| crystal | space group | case | functional | remark | result |
|---|---|---|---|---|---|
| zinc-blende GaAs | F-43m | Sn on Ga's site next to a vacancy of As, net spin 1 μB at charge +1 and 0 μB at charge 0, in a metastable form at charge +1 | HISS | one charge is never the lowest (negative U); one vibration describes it poorly; such barriers missed their lab check, and real ones can be far lower | classical barrier to hole trapping by the defect in charge state 0, from configuration-coordinate curves 0.08 eV; hole capture barrier from Marcus theory (initial charge state 0) 0.01 eV |
| the second transition state in the aqueous cleavage of the Si-O bond of Si(NH2)2(OH)-OSiH3 (a cluster model of silicon oxynitride) by water (helped by NH3) | - | 3 further explicit waters, etchant at 1 mol/L, associative path; at this point: H transfer | B3LYP-D4/C-PCM | - | internuclear distance of the scissile Si–O bond to the leaving group 1.739 angstrom; unsigned wavenumber of the imaginary mode 1107 cm⁻¹ |
| aminated monoclinic HfO2(001), with 3.8 bridging NH2 and 3.8 bridging OH per nm², then modified (added HCl: 5.7 per nm²) | - | recoil ejection of NH4 from the surface, kick along the outward normal to the group NH4 as a whole, which has no covalent bonds to the surface and whose N lies 0.54 Å below the highest atom, 1.06 nm² cell at 0 K, one trajectory after a recoil of 1.122 eV, the departing fragment being the kicked atoms with any ligands that hung on them, less any that have broken away | r2SCAN molecular dynamics | may be off, as the trajectory didn't conserve energy well | total on-site magnetic moment of the departing fragment's atoms at 14.8 fs 0.00 Bohr magnetons; total on-site magnetic moment of the departing fragment's atoms at 31.3 fs 0.00 Bohr magnetons; total on-site magnetic moment of the departing fragment's atoms at 50.8 fs 0.00 Bohr magnetons; total on-site magnetic moment of the departing fragment's atoms at 74.8 fs 0.00 Bohr magnetons; total on-site magnetic moment of the departing fragment's atoms at 104.8 fs 0.00 Bohr magnetons; total on-site magnetic moment of the departing fragment's atoms at 136.3 fs 0.00 Bohr magnetons |
| HZO | Pc | S(O) center, O site, CN = 2 Hf + 2 Zr, ⟨d⟩ = 2.19 Å, M = 0 μB (q = +6) and 1 μB (q = +5) | r²SCAN | it has rearranged away from the named sites; one charge is never the lowest (negative U); an unsure charge correction; a lower structure may be missing; such values missed their lab check | energy released on relaxing charge state +6 from the equilibrium geometry of charge state +5 to its own 2.19 eV; SHR in charge state +6, from the geometry of charge state +5 38; energy of the effective phonon mode at charge +6, 1D configuration coordinate for the +6/+5 transition 55 meV; energy released on relaxing charge state +5 from the equilibrium geometry of charge state +6 to its own 1.47 eV; SHR in charge state +5, from the geometry of charge state +6 45; energy of the effective phonon mode at charge +5, 1D configuration coordinate for the +6/+5 transition 28 meV |
| amorphous HfO₂ film on amorphous SiO₂ | - | O atom (bonded to 3 Hf at 2.05 to 2.37 Å; 5.3 Å from the defect's centre; 2.5 Å into the amorphous HfO2 from the interface) at interstitial H (charge -1; 1.8 Å into the amorphous SiO2 from the interface) in a stack | HSE | one small model of the interface | IAO-derived net atomic charge q(O) in the ground state -0.79 e |
| (Mg, W)-codoped AlN in the rocksalt structure (25% and 8.33% of cation sites, respectively) | - | fully relaxed Al₃₂Mg₁₂W₄N₄₈ supercell, one special quasi-random structure | r2SCAN+rVV10 | - | mean Bader net atomic charge on aluminum 2.53 e; mean Bader net atomic charge on magnesium 1.72 e; mean Bader net atomic charge on tungsten 2.64 e; mean Bader net atomic charge on nitrogen -2.34 e |
| amorphous In-Ga-Zn-O (In:Ga:Zn = 3:1:1) | - | In atom (neighbours O at 2.15, 2.28, 2.29, 2.29 and 2.35 Å; H at 1.73 Å; nearest metal Ga at 3.16 Å; 1.73 Å from the defect) at interstitial H (charge -1; as H on metal; nearest metals In at 1.7 Å, Ga at 2.4 Å, Ga at 2.9 Å, In at 2.9 Å and In at 3.2 Å) | HSE06 on r2SCAN geometries | such values missed their lab check, which had only other elements; a learned potential made the glass; usually not the lowest form at this charge | ¹¹⁵In NQCC (C_Q) -339 MHz; quadrupole asymmetry parameter η 0.20 |
| aqueous cleavage of the Si-N bond of SiCl(OH)2-NHSiH3 (a cluster model of nitride with leftover Cl) by OH⁻ with N(CH3)4⁺ | - | associative route in 1 M pre-associated etchant with 3 extra explicit solvent waters | ωB97M-V/SMD//B3LYP-D4 | this method missed its lab check; the change with temperature is unreliable; ωB97M-V's Si-N barriers are far below those from measured etch rates | ΔG‡(80 °C, largest rise from reactants or any earlier minimum) 73.5 kJ/mol; decadic logarithm of the Eyring–Polanyi rate per bond in s⁻¹ at 80 °C with the pre-formed etchant complex at 1 mol dm⁻³ 2.0 |
| Si,Ce co-doped antipolar orthorhombic Pbca HfO₂ with 3.12% Si and 3.12% Ce on the cation sites | - | fully relaxed Hf₃₀SiCeO₆₄ supercell, one special quasi-random structure | r²SCAN | not checked against measurements | calculated electronic band gap (counting any defect levels) 2.30 eV |
| In-Zn-O in the amorphous phase (In:Zn at. ratio 2:1) | - | O atom (bonded to 3 In and 1 Zn; 3.38 Å from the defect) at interstitial H (charge +1; as a hydroxyl; nearest metals Zn at 2.5 Å, In at 2.6 Å, In at 2.7 Å, In at 3.1 Å and Zn at 3.1 Å) | LAK on r2SCAN geometries | such values missed their lab check; a learned potential made the glass; includes a lasting rearrangement of the glass | C_Q(¹⁷O) 2.56 MHz |
| Cu/Pt(111) (single Cu adatom, 0.25 ML O) | - | - | r2SCAN+rVV10 | this method missed its lab check on metal adatoms; the program warned about an electronic state; the added element's arrangement is assumed | E_ads (vs. isolated atom, negative = bound) -3.221 eV |
| Al(CH₃)₂* → Al(CH₃)* + CH₃* on Rh(100) | - | - | harmonic transition-state theory on rev-vdW-DF2 | this method missed its lab check on barriers; the saddle is mainly another motion than the bond's breaking | log10 of the forward rate constant in s⁻¹ at 200 °C 11.2; log10 of the forward rate constant in s⁻¹ at 300 °C 11.3; log10 of the forward rate constant in s⁻¹ at 400 °C 11.4; log10 kb (s⁻¹ per site, unit coverages) at 300 °C 4.8 |
| electrode reaction [TiF(OH)₄]⁻ + H₂O + H⁺ + e⁻ ⇄ [TiF(OH)₃(H₂O)₂]⁻ (aqueous) | - | - | PBE0-D3(BJ)/SMD//B3LYP-D4 with no outer waters | the same calculation in ωB97M-V/SMD missed its lab check; the method's mean absolute error on like measurements is 0.38 V | standard reduction potential vs. SHE -0.77 V |
| AlH2(EtCp) adsorbed on Al-terminated NiAl(100) | - | - | r2SCAN+rVV10//rev-vdW-DF2 | the same calculation in rev-vdW-DF2 missed its lab check; an adsorbate's ring lies on the surface, and has nearly left its metal | adsorbate binding energy (negative = attractive) -3.79 eV; formation energy with Al(s), CH₄(g) and H₂(g) as reference states 4.93 eV |
| an extra Y atom in amorphous Pd80Si20 | - | relaxed from the largest voids, mean over sites | r²SCAN | not checked against measurements; a learned potential made the glass | solution energy with bulk yttrium as the reference state -1.88 eV; E_sol at the TS of the minimum-barrier hop (vs. bulk Y) -0.95 eV |
| thermal ALD of NiSi on Ni/Si-terminated NiSi(010) (axes b < a < c) from Ni(PF3)4, then SiH3N(CH3)2 | - | doses: 10 Pa for 2 s then 100 Pa for 10 s, with 5 s purges | a mean-field microkinetic model on r2SCAN+rVV10//rev-vdW-DF2 (worse than guessing on published processes) | this model missed its lab check; no growth of NiSi, with solid C favoured; that may be false, as this functional puts deposition too far uphill | net areal density of Ni atoms added per cycle at 400 °C 0.00 atoms/nm²; net areal density of Si atoms added per cycle at 400 °C 0.00 atoms/nm² |